Simulation summary

Calculations on C bound to the N vacancy in Ta4N3 (I4/mmm) (the lowest of the inequivalent N sites) with PBEsol on rescaled r2SCAN geometries (remark: not checked against measurements) yield a log10 of the vacancies per host atom needed to trap half of the C (100 °C) of -8.8, a log10 of the vacancies per host atom needed to trap half of the C (400 °C) of -5.2 and a log10 of the vacancies per host atom needed to trap half of the C (800 °C) of -3.6.
Calculations on C bound to the Ni vacancy in Al3Ni2 (P-3m1) with PBEsol on rescaled r2SCAN geometries (remark: not checked against measurements) yield a log10 of the vacancies per host atom needed to trap half of the C (400 °C) of -7.8 and a log10 of the vacancies per host atom needed to trap half of the C (800 °C) of -4.8.